crystal  system  theory  remark  result
α-cristobalite SiO2(101) with 4.9 F per nm²  etch step (*O)2SiF2 + CF3(g) → (*O)SiF2(CF3) + *O• (CF3• breaking the Si-O back bond, from the Si side; once the site has reacted with 1 HF), 1.63 nm² cell  rev-vdW-DF2//r2SCAN+rVV10  r2SCAN+rVV10 missed its lab check on barriers; a lower path may exist; semilocal DFT tends to lower or remove radicals' barriers  intrinsic activation barrier (referenced to the adsorbed reactants) 2.32 eV; E(TS) − E(separated reactants) 2.16 eV; reverse barrier height 0.11 eV; E_a,overall (largest value of later-state energy minus earlier-state energy) 2.32 eV
(111)-oriented germanium in which every top surface atom carries one H atom  etch step (*Ge)SiH2(OH) → *GeH + SiH(OH)(g) (SiH(OH) leaving), cell area 1.25 nm²  HSE06-D3(BJ)//r2SCAN+rVV10  r2SCAN+rVV10 missed its lab check on barriers; the products lie above the transition state; the saddle covers only part of the step  energy barrier 2.11 eV; largest forward energy span between any two states of the reaction profile, including desorption 2.59 eV